compound & symmetry & theory & net magnetic moment [μB per atom] \\
\hline
Hf$_{2}$Ni$_{3}$Pd$_{3}$ & P3m1 & r²SCAN & 0.00 \\
HfRuTe$_{4}$ & Pnma & r2SCAN+rVV10 & 0.00 \\
ordered Hf$_{0.5}$Ti$_{1.5}$N & Amm2 & r2SCAN+rVV10 & 0.00 \\
Lu$_{5}$MgAl$_{5}$SiO$_{18}$ & P$\bar{1}$ & r²SCAN & 0.00 \\